Simulation summary

Formula & Space group & System & Functional & Result \\
\hline
chalcopyrite AgAlTe2 & - & - & DFT (r2SCAN) & highest directional κL at 300 K (r2SCAN) 1.67 W/mK \\
SrV2O6 & Pnma, orthorhombic & - & DFT (r2SCAN) & highest directional κL at 300 K (r2SCAN) 6.58 W/mK \\
Ca3SiO5 & P6_3mc, hexagonal & - & DFT (r2SCAN) & highest directional κL at 300 K (r2SCAN) 3.58 W/mK \\
ordered Ga0.5Al0.5N & Pna2_1, orthorhombic & temperature: 300 & DFT (r2SCAN) & highest directional κL at 300 K (r2SCAN) 111.90 W/mK; isotopically pure average lattice thermal conductivity at 300 K (r2SCAN, BTE) 115.03 W/mK; Γ_4ph/Γ_total of heat-carrying phonons at 300 K (r2SCAN, BTE) 2.0 %; phonon mean free path at 50% cumulative lattice thermal conductivity at 300 K (BTE, r2SCAN) 883.7 nm; κph,a (300 K, r2SCAN BTE) 107.70 W/mK; lattice thermal conductivity along the b axis at 300 K (BTE, r2SCAN) 111.90 W/mK \\
Ba2YGaTe5 & Cmc21 & - & DFT (r2SCAN) & highest directional κL at 300 K (r2SCAN) 2.24 W/mK \\
CaTi(BO3)2 & R-3 & - & DFT (r2SCAN) & highest directional κL at 300 K (r2SCAN) 9.96 W/mK \\
ScGaO3 & P63cm & - & DFT (r2SCAN) & highest directional κL at 300 K (r2SCAN) 13.40 W/mK \\
Al2WO6 & P42/mnm & temperature: 300 & DFT (r2SCAN) & highest directional κL at 300 K (r2SCAN) 14.58 W/mK; isotopically pure average lattice thermal conductivity at 300 K (r2SCAN, BTE) 13.94 W/mK; Γ_4ph/Γ_total of heat-carrying phonons at 300 K (r2SCAN, BTE) 3.4 %; phonon mean free path at 50% cumulative lattice thermal conductivity at 300 K (BTE, r2SCAN) 62.4 nm; κph,a (300 K, r2SCAN BTE) 14.58 W/mK; lattice thermal conductivity along the b axis at 300 K (BTE, r2SCAN) 14.58 W/mK \\